DFT results

LiScTi$_{2}$O$_{6}$ (Pmc2$_{1}$), substitutional Pb on the Li site (Pb$_{\mathrm{Li}}$), substituted fraction x = 1/4 by HLE16 → calculated widest DOS gap near the Fermi level E$_{F}$ 1.755 eV, calculated HOMO-LUMO energy gap ΔE$_{HL}$ 0.000 eV
Ag$_{2}$MoBr$_{6}$ (R$\bar{3}$), free-standing 2D crystal, thickness 1 layer by DFT (LDA) → net spin moment 0.22 μB per atom
ZrV$_{2}$O$_{7}$ (Pa$\bar{3}$), substitutional Ga on the Zr site (Ga$_{\mathrm{Zr}}$), substituted fraction x = 1/4 by DFT-r2SCAN → net magnetic moment of the simulation cell (spin only) 1 μ_B, maximum site-projected spin moment 0.103 μ_B
CoAuSn$_{6}$ (R$\bar{3}$) by DFT-HSE06 → electronic DOS in a window of about ±0.2 eV centered on the Fermi energy 0.397 states/eV per atom